{"formula": "dried amorphous SiO2 with strained, exposed Si sites, 1.4 free OH/nm² and adsorbed SF6", "case": "adsorbed as the whole molecule, 0.69 per square nanometre", "xc": "r²SCAN+rVV10", "remark": "one small patch, and a learned potential made the glass; the surface is metastable, as it has a lower form", "shortest nonbonded distance from adsorbate F to surface Si [Å]": 3.24, "largest change in S-F bond length on adsorption [Å]": 0.008}
{"formula": "SF6 on the bare CoSi2(111) surface, terminated by a complete Si-Co-Si trilayer", "case": "adsorbed as the whole molecule, 0.91 per square nanometre", "xc": "r²SCAN+rVV10", "remark": "at best metastable, as a reacted form is lower in r2SCAN+rVV10", "shortest nonbonded distance from adsorbate F to surface Si [Å]": 3.60, "largest change in S-F bond length on adsorption [Å]": 0.002}